First-principles data

Crystal	Case	Method	Remark	Shift of the vacuum level from the unmodified surface (against the potential deep in the slab) [eV]
H-terminated Ge(110) surface, one H atop each top Ge atom, after Br substitution of 8.8 H nm⁻²	A = 1.36 nm² per surface cell	r2SCAN+rVV10	a rebuilt layer, which a real surface needn't reach; this method missed its lab check on level shifts	1.44
reconstructed hydroxylated tetragonal SrTiO₃(001), SrO-terminated, with OH bridging two Sr and lattice OH, after replacing 5.0 OH per nm² by Br	A = 1.21 nm² per surface cell	r2SCAN+rVV10	a rebuilt layer, which a real surface needn't reach	2.30